Boltzmann equation in r2SCAN gives BiLaO3 (space group R3c) a Wigner coherence term as a fraction of the total lattice thermal conductivity at 300 K (r2SCAN, Boltzmann transport) of 14.64 %, a max-to-min anisotropy ratio of the phonon thermal conductivity at 300 K from r²SCAN BTE calculations of 1.16, a lattice thermal conductivity along the least conductive direction at 300 K (r2SCAN) of 2.33 W/m·K, a r2SCAN Boltzmann-equation mean phonon linewidth relative to frequency at 300 K of 4.28 % and an average lattice thermal conductivity at 300 K from the Boltzmann transport equation with r2SCAN of 2.58 W/m·K.